Within DFT (LDA), the CdCoGeNi(110) surface (#99) (thickness t = 6.0 Å) is found to have a density of states within about 0.2 eV of the Fermi level of 0.830 states/eV per atom.
A 2D sheet of SeTaTe (#160) (number of layers: 4) was studied in DFT (PBEsol), where its density of states within about 0.2 eV of the Fermi level equals 0.855 states/eV per atom.